Calculated properties

Q: What does ωB97M-V//r2SCAN+rVV10 give for EtSH adsorbed on amorphous HfO2 with 6.7 F per nm² (coverage 0.84 per nm², intact) (remark: not checked against measurements; one small patch, and a learned potential made the glass; the surface is metastable, as it has a lower form)?
A: The adsorption energy, defined as E(adsorbate/surface) − E(surface) − E(free adsorbate) is -1.12 eV.

Task: estimate the r2SCAN+rVV10 result for acetic acid adsorbed on hydroxylated α-Al2O3(0001), with 15.3 bridging OH per nm² (coverage 0.73 per nm², intact) (remark: not checked against measurements).
Answer: adsorption energy, defined as E(adsorbate/surface) − E(surface) − E(free adsorbate) -1.03 eV

Task: estimate the HSE06-D3//r2SCAN+rVV10 result for HNMe2 adsorbed on hydroxylated monoclinic ZrO2(-111), with 4.5 bridging OH per nm² (coverage 0.75 per nm², intact) (remark: not checked against measurements).
Answer: adsorption energy, defined as E(adsorbate/surface) − E(surface) − E(free adsorbate) -1.40 eV

Q: What does HSE06-D3//r2SCAN+rVV10 give for Mo(NtBu)2(NMe2)2 adsorbed on Si(100)-(2×1), with one Cl on each dimer atom (coverage 0.42 per nm², intact) (remark: not checked against measurements; the gap nearly closes, so it's sensitive to the cell and method)?
A: The adsorption energy, defined as E(adsorbate/surface) − E(surface) − E(free adsorbate) is -0.66 eV.

Q: What does r2SCAN+rVV10//rev-vdW-DF2 give for adsorbed atomic Cl on Si-terminated CoSi<sub>2</sub>(111) precovered with SiCl at 5.4 × 10¹⁴ cm⁻² (1.12 nm² cell) (remark: the same calculation in rev-vdW-DF2 missed its lab check on clean surfaces)?
A: The energy of adsorption (negative = exothermic) is -3.20 eV and the adsorption energy difference from the bare surface (positive if weaker) is 0.17 eV.

Task: estimate the rev-vdW-DF2 result for bis(1-dimethylamino-2-propoxo)copper adsorbed on bare Cu(111) (coverage 0.67 per nm², intact) (remark: the same calculation in r2SCAN+rVV10 missed its lab check; partly dissociated, with a bond stretched by over 18%).
Answer: adsorption energy, defined as E(adsorbate/surface) − E(surface) − E(free adsorbate) -2.38 eV

Q: What does r2SCAN+rVV10 give for Zr(NEtMe)4 adsorbed on β-Si3N4(0001) with 6.0 NH2 and 6.0 NH per nm² (coverage 0.67 per nm², intact) (remark: not checked against measurements)?
A: The adsorption energy, defined as E(adsorbate/surface) − E(surface) − E(free adsorbate) is -0.97 eV.

Task: estimate the rev-vdW-DF2 result for AlH<sub>2</sub>I surface species on an Al<sub>3</sub>Ta(110) slab with aluminum termination (remark: this method missed its lab check).
Answer: energy of adsorption (negative = exothermic) -2.28 eV and formation energy w.r.t. Al(s) + HI(g) + H<sub>2</sub>(g) -2.34 eV

Task: estimate the rev-vdW-DF2//r2SCAN+rVV10 result for SiH<sub>4</sub> on Ge(100)-(2×1) bearing an OH–H pair on every dimer in the same-side (non-alternating) arrangement along the row (coverage 0.78 per nm², intact) (remark: not checked against measurements).
Answer: adsorption energy, defined as E(adsorbate/surface) − E(surface) − E(free adsorbate) -0.28 eV

Task: estimate the RPA+rSE@PBEsol//r2SCAN+rVV10 result for Hf(NMe2)4 adsorbed on hydroxylated anatase TiO2(001), with 4.7 terminal OH per nm² (coverage 0.78 per nm², intact) (remark: not checked against measurements; the real surface's reconstruction is left out; at best metastable, as a reacted form is lower in r2SCAN+rVV10).
Answer: adsorption energy, defined as E(adsorbate/surface) − E(surface) − E(free adsorbate) -3.22 eV

Q: What does r2SCAN+rVV10//rev-vdW-DF2 give for the N<sub>2</sub>/Ru(0001) adsorption system (remark: the same calculation in rev-vdW-DF2 missed its lab check)?
A: The energy of adsorption (negative = exothermic) is -0.84 eV and the E<sub>f</sub> (vs. NH<sub>3</sub>(g), H<sub>2</sub>(g)) is 1.15 eV.

Q: What does r2SCAN+rVV10//rev-vdW-DF2 give for WO<sub>2</sub>I adsorbed on Si-terminated t-WSi<sub>2</sub>(112) (remark: the same calculation in rev-vdW-DF2 missed its lab check)?
A: The energy of adsorption (negative = exothermic) is -5.48 eV and the formation energy ΔE<sub>f</sub> with respect to solid tungsten and gaseous HI, H<sub>2</sub>O and H<sub>2</sub> is -3.47 eV.